When CuS2Se3Y6 (C2/m) is calculated with r²SCAN, the mean Bader basin volume (Y) is 16.0 Å³, the mean Bader basin volume (Cu) is 30.7 Å³, the mean Bader basin volume (Se) is 31.5 Å³ and the mean Bader basin volume (S) is 27.7 Å³.
We ran r2SCAN+rVV10 on Sr2MgTe3 (Pnma) and found that its mean Bader basin volume (Sr) is 21.1 Å³, its mean Bader basin volume (Mg) is 7.0 Å³ and its mean Bader basin volume (Te) is 51.1 Å³.
When CsO12P4Y (P21/c) is calculated with r²SCAN, the mean Bader basin volume (Cs) is 34.5 Å³, the mean Bader basin volume (Y) is 12.1 Å³, the mean Bader basin volume (P) is 2.9 Å³ and the mean Bader basin volume (O) is 15.5 Å³.
We ran r²SCAN on Pd4AgAu3 intermetallic (P2/m) and found that its mean Bader basin volume (Pd) is 15.4 Å³, its mean Bader basin volume (Ag) is 15.2 Å³ and its mean Bader basin volume (Au) is 17.4 Å³.
When Mg2Rh2Zn intermetallic (P4/mbm) is calculated with r²SCAN, the mean Bader basin volume (Mg) is 5.9 Å³, the mean Bader basin volume (Rh) is 25.9 Å³ and the mean Bader basin volume (Zn) is 16.5 Å³.
We ran r²SCAN on barium copper silver arsenide (Ba2Cu3AgAs4) (P-4m2) and found that its mean Bader basin volume (Ba) is 24.4 Å³, its mean Bader basin volume (Cu) is 14.8 Å³, its mean Bader basin volume (Ag) is 19.3 Å³ and its mean Bader basin volume (As) is 23.8 Å³.
We ran r²SCAN on Y2Zn16Al intermetallic (R3m) and found that its mean Bader basin volume (Y) is 16.4 Å³, its mean Bader basin volume (Zn) is 15.5 Å³ and its mean Bader basin volume (Al) is 13.9 Å³.
When Ti4CuZn5 intermetallic (P4/mmm) is calculated with r²SCAN, the mean Bader basin volume (Ti) is 12.2 Å³, the mean Bader basin volume (Cu) is 12.9 Å³ and the mean Bader basin volume (Zn) is 17.2 Å³.
When C3H8CuN2O4 (P21/c) is calculated with r2SCAN+rVV10, the mean Bader basin volume (N) is 8.7 Å³, the mean Bader basin volume (H) is 5.5 Å³, the mean Bader basin volume (Cu) is 10.9 Å³, the mean Bader basin volume (C) is 7.6 Å³ and the mean Bader basin volume (O) is 14.2 Å³.
We ran r²SCAN on CaGaTeO5 (C2/c) and found that its mean Bader basin volume (Ca) is 12.7 Å³, its mean Bader basin volume (Ga) is 9.1 Å³, its mean Bader basin volume (Te) is 10.9 Å³ and its mean Bader basin volume (O) is 14.9 Å³.
When MgTi4 (Immm) is calculated with r²SCAN, the mean Bader basin volume (Mg) is 7.5 Å³ and the mean Bader basin volume (Ti) is 21.2 Å³.
When C4H2O4Pb (P21/c) is calculated with r2SCAN+rVV10, the mean Bader basin volume (Pb) is 21.6 Å³, the mean Bader basin volume (H) is 5.9 Å³, the mean Bader basin volume (C) is 8.4 Å³ and the mean Bader basin volume (O) is 15.1 Å³.